Crystal  Space group  Method  Bulk modulus B0 [GPa]
L12 TaRh3  Pm-3m  DFT-PBEsol  295